Simulation summary

Compound	Case	Functional	Remark	Atoms-in-molecules (AIM) charge on Cu in the ground state [e]	Bader charge on Cu in the core-hole state, including the charge of the hole [e]
bare Cu(111)	surface Cu atom (bonded to 9 Cu, and to C of the adsorbate; 0.2 Å above the adsorbate-free surface's top heavy atom; one of 2 alike) beside the adsorbed product of the step W(CO)6 → W(CO)5* + CO*, coverage 1.14 per nm²	r2SCAN on r2SCAN+rVV10 geometries	the product may have lower forms	0.06	0.55